Computed values

Formula	Space group	Theory	Electron effective mass [m0]
Be₂PN₃	Cmc2₁, no. 36	DFT-r2SCAN	0.57